First-principles data

r2SCAN-L run on (100) tetragonal Al2Ni2Sc surface (P4/nmm), 3.8 Å film (remark: doubtful: it includes the strain energy of another functional's geometry) finished: E_surf = 1.47 J/m2
HSE12s+SOC run on In2Sn7 (P-31m), (10-10) surface, 9.8 Å film (remark: doubtful: it includes the strain energy of another functional's geometry) finished: E_surf = 0.37 J/m2
SevenNet-0+D3(BJ) (machine-learned potential) run on (100) monoclinic In6PSb5 surface (C2), 20.4 Å film finished: E_surf = 0.49 J/m2
LDA run on (11-20) hexagonal GaRhZn2 surface (P6_3/mmc), 10.4 Å film (remark: doubtful: it includes the strain energy of another functional's geometry) finished: E_surf = 1.65 J/m2
HSE06 run on (110) tetragonal Ag5Zr surface (P4/mmm), 4.1 Å film (remark: doubtful: it includes the strain energy of another functional's geometry) finished: E_surf = 1.07 J/m2
PET-MAD-S 1.6 (machine-learned potential) run on (010) monoclinic Ga2NP surface (Cm), 7.0 Å film finished: E_surf = 0.68 J/m2
r2SCAN run on LaYP2 (R-3m), (11-20) surface, 10.2 Å film finished: E_surf = 1.45 J/m2
HSE06 run on (11-20) rhombohedral CaCu2Si surface (R-3m), 4.1 Å film (remark: doubtful: it includes the strain energy of another functional's geometry) finished: E_surf = 1.03 J/m2
r2SCAN run on (001) tetragonal Hf4N4Ti surface (I4/m), 9.0 Å film finished: E_surf = 1.66 J/m2
MACE-MPA-0 (machine-learned potential) run on (100) tetragonal InLaY2 surface (I-4m2), 4.8 Å film finished: E_surf = 0.75 J/m2
vdW-DF3-opt2 run on (100) orthorhombic Mo2NbW surface (Immm), 9.5 Å film (remark: doubtful: it includes the strain energy of another functional's geometry) finished: E_surf = 3.76 J/m2
SevenNet-0 (machine-learned potential) run on (11-20) hexagonal LiPSr surface (P-6m2), 10.6 Å film finished: E_surf = 0.79 J/m2
PET-OMAD-S (machine-learned potential) run on (100) monoclinic Nb2Te3 surface (C2/m), 12.4 Å film finished: E_surf = 0.15 J/m2
MACE-MPA-0 (machine-learned potential) run on (010) monoclinic C4HfW3 surface (C2/m), 6.2 Å film finished: E_surf = 2.27 J/m2
r2SCAN+SOC run on (11-20) rhombohedral AlBaSrZn surface (R3m), 8.9 Å film (remark: doubtful: it includes the strain energy of another functional's geometry) finished: E_surf = 0.59 J/m2
LDA run on (111) cubic Fe3W surface (Pm-3m), 6.2 Å film (remark: doubtful) finished: E_surf = 3.34 J/m2
PET-OMat-S (machine-learned potential) run on (001) tetragonal Fe4Si2Zr surface (P4_2/mnm), 9.2 Å film finished: E_surf = 2.54 J/m2
PET-MAD-S 1.6 (machine-learned potential) run on (010) monoclinic AlAs2In3N2 surface (Cm), 7.3 Å film finished: E_surf = 0.39 J/m2
vdW-DF2 run on Sc4PtAu2Zn (R-3m), (11-20) surface, 11.7 Å film (remark: doubtful: it includes the strain energy of another functional's geometry) finished: E_surf = 0.96 J/m2
PBEsol run on (110) cubic AgIrScZr surface (F-43m), 9.3 Å film finished: E_surf = 1.44 J/m2
r2SCAN run on (010) monoclinic Cd2OS surface (Cm), 3.9 Å film finished: E_surf = 0.49 J/m2
LDA run on (010) orthorhombic ordered Sn0.5Si0.5O2 surface (Cmmm), 12.9 Å film (remark: doubtful: it includes the strain energy of another functional's geometry) finished: E_surf = 1.53 J/m2
PBEsol run on (001) orthorhombic Ge2LaNi surface (Cmcm), 6.3 Å film finished: E_surf = 1.31 J/m2
N12 run on (100) monoclinic MoTa2 surface (C2/m), 16.0 Å film (remark: doubtful: it includes the strain energy of another functional's geometry) finished: E_surf = 3.31 J/m2